First-principles data

## Ga2GeSe in I-42d, electrons
r2SCAN + spin-orbit coupling results
Seebeck coefficient S at T = 600 K and doping concentration 1e+18 cm⁻³: -233 μV/K
Seebeck coefficient S at T = 600 K and doping concentration 1e+19 cm⁻³: -106 μV/K
Seebeck coefficient S at T = 600 K and doping concentration 1e+20 cm⁻³: -124 μV/K

## YInF6 in Fm-3m, holes
r2SCAN + spin-orbit coupling results
Seebeck coefficient S at T = 600 K and doping concentration 1e+18 cm⁻³: 882 μV/K
Seebeck coefficient S at T = 600 K and doping concentration 1e+19 cm⁻³: 683 μV/K
Seebeck coefficient S at T = 600 K and doping concentration 1e+20 cm⁻³: 485 μV/K
Seebeck coefficient S at T = 600 K and doping concentration 1e+21 cm⁻³: 286 μV/K